a-InGaZnO4, In atom (bonded to 4 O at 2.03 to 2.09 Å), sample 5, generated by quenching, no defect introduced / r2SCAN (remark: such values missed their lab check, which had only other elements; a learned potential made the glass) / ¹¹⁵In nuclear quadrupole coupling constant (C_Q): 226 MHz / electric-field-gradient (EFG) asymmetry η: 0.76